optPBE-vdW gives Hg3In3As2PSe3 [Cm] (+4.5% biaxial strain in the (010) plane) a strain energy per atom of 29.50 meV/atom and a mean biaxial stress (tension positive) of 3.388 GPa.